Al2CuPt in Cmmm by MACE-MPA-0 (machine-learned potential) (remark: without LO-TO splitting) => maximum zone-center phonon frequency (no LO-TO splitting) 306 cm-1
AlO6Sc3 in R-3 by MACE-MPA-0 (machine-learned potential) => lowest q = 0 optical phonon frequency ν_opt (minus sign if imaginary) 158.6 cm-1
SiW in P4/nmm, -1% uniaxial strain along [100] by DFT (r2SCAN) => density of states within about 0.2 eV of the Fermi energy 0.222 states/eV per atom, average Fermi velocity 5.096 10⁵ m/s, strain energy 1.275 meV per atom, applied uniaxial stress (σ > 0 for tension) -3.061 GPa
Au2CdNb in P4/mmm by r2SCAN+rVV10 => density of states within about 0.2 eV of the Fermi energy 0.592 states/eV per atom, average Fermi velocity 6.233 10⁵ m/s
Al2RhRu in Fm-3m by DFT (LDA) => mean atomic volume 13 Å³ per atom
Au2InSn in I-4m2 by DFT-PBEsol => ρλ perpendicular to the c-axis 10.36 10⁻¹⁶ Ω m², ρλ product along [001] 11.48 10⁻¹⁶ Ω m²
Hf2TaInC in P4/mmm by hybrid DFT (HSE06) => lowest q = 0 optical phonon frequency ν_opt (minus sign if imaginary) 66.54 cm-1
InSb, +2% uniaxial strain along [110], other dimensions held by HISS => calculated smallest direct gap 0.563 eV, strain energy 4.218 meV per atom, applied uniaxial stress (σ > 0 for tension) 2.085 GPa [experiment: unstrained InSb (zincblende, F-43m): band gap = 0.17 eV (300 K)]
MoRu3 in Pmmn by DFT (r2SCAN) => E_form 0.0 eV per atom
S4Se2Sn2Zr in P3m1, +3% uniaxial strain along [11-20], other dimensions held by r2SCAN+D3(BJ) => lowest q = 0 optical phonon frequency ν_opt (minus sign if imaginary) 19.75 cm-1
InAl4Sb5 in I-4m2, -2.4% biaxial strain in the (001) plane by DFT-PBEsol => strain energy 8.660 meV per atom, mean in-plane stress (negative in compression) -1.967 GPa
C3Ta2VW in R3m by DFT (r2SCAN) => e-ph resistivity at 300 K (I ∥ ab) 53.37 μΩ-cm, phonon-limited electrical resistivity ρc at 300 K 86.72 μΩ-cm, e-ph coupling constant 0.587, electronic mean free path at T = 300 K 3.003 nm
In2Ga2P2SbAs in P2 by vdW-DF3-opt2 => mean atomic volume 26 Å³ per atom
Mg2Zn3CdO6 in P1 by DFT (r2SCAN) => mean atomic volume 12 Å³ per atom
ordered Mo0.5W0.5S3 in P4cc by HSE06+D3 => calculated bandgap 1.8 eV
AsAuBa2 in R3m by DFT-PBEsol (remark: doubtful) => hole effective mass (harmonic mean over directions) 1.460 mₑ